Crystal; Case; Functional; Remark; Oxygen-17 quadrupolar coupling C_Q [MHz]
amorphous Ga-Zn-O with Ga:Zn = 2:1; "O atom (bonded to 2 Ga and 1 Zn; 3.32 Å from the defect) at interstitial H (charge +1; as a hydroxyl; nearest metals Ga at 2.5 Å, Zn at 2.6 Å, Ga at 3.2 Å, Zn at 3.3 Å and Ga at 3.3 Å)"; LAK on r2SCAN geometries; "such values missed their lab check; a learned potential made the glass; includes a lasting rearrangement of the glass"; 3.85